α-cristobalite SiO2(101) with 4.9 NH2 per nm², band of the Si-N stretch of NH2 bonded to Si (one mode per cell) at the reacting site before the step N-H* + SiMe3(NMe2) → N-SiMe3* + HNMe2, 1.6 nm² cell | PBEsol (remark: one of several forms of this termination) | average length of the stretching bonds 1.718 Å